Computed values

- Cu2SSe2Zr (C2/m): r²SCAN electron Frohlich coupling 0.686, electron polaron binding 18 meV, electron polaron mass 1.0 m_e, hole Frohlich coupling 0.563, hole polaron binding 15 meV, hole polaron mass 0.64 m_e
- GeI2La2 (R-3m): r2SCAN+rVV10 and r2SCAN electron Frohlich coupling 1.20, electron polaron binding 25 meV, electron polaron mass 0.64 m_e, mean longitudinal polar phonon 20 meV
- TmN (Fm-3m): r²SCAN electron Frohlich coupling 0.623, electron polaron binding 43 meV, electron polaron mass 0.23 m_e, hole Frohlich coupling 0.891, hole polaron binding 62 meV, hole polaron mass 0.58 m_e
- NbRhSn half-Heusler: r²SCAN electron Frohlich coupling 0.148, electron polaron binding 4.8 meV, electron polaron mass 0.24 m_e, hole Frohlich coupling 0.206, hole polaron binding 6.7 meV, hole polaron mass 0.46 m_e